Simulation summary

[DFT (r2SCAN)] MnFeGa [Pnma]: logarithmic derivative of the magnetic moment with respect to volume = 0.65, incompressibility K = 126 GPa
[DFT (r2SCAN)] Ca2 Pd1 Pt1 Sn4 [Amm2]: volume-normalized absorption cross section of a small nanosphere in water (400–700 nm) = 16 μm²/μm³, volume-normalized absorption cross section of a small nanosphere in water (700–1350 nm) = 7.5 μm²/μm³
[r2SCAN+rVV10] Ag8 Br6 Te1 [R-3]: mean atoms-in-molecules (AIM) charge on Ag = 0.43 e, mean atoms-in-molecules (AIM) charge on Te = -0.35 e, mean atoms-in-molecules (AIM) charge on Br = -0.51 e
[r2SCAN+U] CsKNpCl6 [P-31c]: total magnetic moment per atom = 0.33 μB/atom
[DFT (r2SCAN)] UCo5 [R-3m]: U 6d contribution to N(E_F) in states per eV per U atom = 0.33, U 5f contribution to N(E_F) in states per eV per U atom = 0.79, Co 3d contribution to N(E_F) in states per eV per Co atom = 0.70
[DFT (r2SCAN)] Al4 Au1 Cu3 Sr2 [P-4m2]: principal component of the electric field gradient at the strontium site = 1.08 ×10²¹ V/m², Sr quadrupolar asymmetry parameter η_Q = 0.00, absolute value of the nuclear quadrupole coupling constant of strontium = 7.98 MHz, maximum strontium nuclear quadrupole resonance (NQR) frequency = 1.33 MHz
[r2SCAN+U] Mn1 Na2 O8 Sr1 V2 [P2₁/c]: total magnetic moment per atom = 0.36 μB/atom
[hybrid DFT (HSE06)] Cu3 O4 P1 [P-3m1]: theoretical E_g = 1.97 eV
[DFT (r2SCAN)] LaMnSi2 [Cmcm]: unscreened Drude ħω_p = 2.39 eV, lowest principal unscreened plasma frequency = 1.79 eV, lowest plasmon frequency = 14.78 eV, solar absorptance of an opaque sample = 46 %, luminous transmittance of a 10 nm thick film = 24 %, width of the hyperbolic region = 0.00 eV
[DFT (r2SCAN)] F6 Na1 Sn1 Tl1 [P312]: average volume per atom = 18.5 Å³ per atom
[DFT (r2SCAN)] Fe9 Hf1 Ta2 [R-3m]: electronic density of states at the Fermi level N(E_F) = 0.51 per eV per atom
[r2SCAN+rVV10] Pb3O2I2 [Pnma]: pressure derivative of the band gap = -83.9 meV/GPa, theoretical volumetric deformation potential of the energy gap = 1.87 eV, theoretical dE_g^dir/d ln V = 0.74 eV, incompressibility K = 22.3 GPa
[DFT (r2SCAN)] Al4 Zn1 Zr5 [P4/mmm]: CIE 1976 lightness = 75, CIELAB a* = 3, colour coordinate b* = -1, colour coordinate C* (CIELAB) = 3
[r2SCAN+rVV10] NaAuUSe3 [Cmcm]: avg. Bader vol. (Na) = 10.3 Å^3, avg. Bader vol. (Au) = 23.4 Å^3, avg. Bader vol. (U) = 20.2 Å^3, avg. Bader vol. (Se) = 31.5 Å^3
[DFT (r2SCAN)] Al1 Pt6 Rh1 [P4/mmm]: shear modulus μ = 79.3 GPa, Young's modulus E = 215 GPa, Poisson's ratio (μ) = 0.36, theoretical density = 18.1 g cm⁻³, incompressibility K = 250 GPa, universal anisotropy index (5G_V/G_R + K_V/K_R − 6) = 0.39
[DFT (r2SCAN)] Ag6 Br1 F7 [R3]: electron DOS effective mass = 13 m₀, conduction band effective density of states N_c at room temperature = 1.1e+21 cm^-3, splitting between the lowest and second-lowest conduction bands = 1.53 eV, hole effective mass m_p* = 2.1 m₀, hole density-of-states effective mass = 7.9 m₀, N_V (300 K) = 5.6e+20 cm^-3
[DFT (r2SCAN)] Ba1 La2 Mg3 [P4/mmm]: reflection dip wavelength λ_dip = 600 nm, reflectance at the dip = 54 %
[DFT (r2SCAN)] LaAgAuGe2 [I-4m2]: d_NN(Ge–Ge) = 2.46 angstrom, first-neighbor distance r(Ag–Ge) = 2.64 angstrom, first-neighbor distance r(Au–Ge) = 2.64 angstrom, first-neighbor distance r(La–Ge) = 3.34 angstrom
[r2SCAN+rVV10] Bi2 La1 Pt1 [P4/nmm]: Bi 6s-band center vs. E_F (occupied states) = -11.07 eV, per-atom electron population of the occupied Bi(6p) states = 3.2, Bi 6p-band center vs. E_F (occupied states) = -2.79 eV
[DFT (r2SCAN)] Ba4 O12 Sb3 Sr1 [Im-3m]: real permittivity ε′ at 633 nm = 3.4, optical dielectric constant (imaginary part, 633 nm) = 0.15
[r2SCAN+U] F6 Li1 Rb2 Ti1 [Immm]: first-neighbor distance r(Ti–F) = 1.98 angstrom, first-neighbor distance r(Li–F) = 2.12 angstrom, first-neighbor distance r(Rb–F) = 2.89 angstrom
[DFT (r2SCAN)] Cr1 Pd9 Sb2 [P4/mmm]: logarithmic derivative of the magnetic moment with respect to volume = 0.50, incompressibility K = 162 GPa
[DFT (r2SCAN)] In1 Y2 Zr1 [P4/mmm]: volume-normalized absorption cross section of a small nanosphere in water (400–700 nm) = 15 μm²/μm³, volume-normalized absorption cross section of a small nanosphere in water (700–1350 nm) = 6.3 μm²/μm³
[DFT (r2SCAN)] H2 O12 S3 Th1 [P-1]: theoretical direct gap E_g^dir = 5.20 eV, theoretical E_g^SOC = 5.08 eV